DFT results

[r2SCAN+U+rVV10] VF4 [Pbam]: electron mass (along c) = 14 m_e, electron mass (along a) = 30 m_e
[r2SCAN] La3PtO7 [Cmcm]: mean Bader basin volume (La) = 18.1 Å³, mean Bader basin volume (Pt) = 12.1 Å³, mean Bader basin volume (O) = 13.4 Å³